Calculated properties

crystal  method  shortest O–Rh bond length between adsorbate and surface [Å]  shortest C–Rh bond length between adsorbate and surface [Å]  O–C bond length in the adsorbate [Å]  maximum C–C bond distance in the adsorbate [Å]
adsorbed cyclo-CCH(O)CH₂CH₂CCHCH₂CH on the (211) surface of rhodium  rev-vdW-DF2  2.06  2.06  1.44  1.54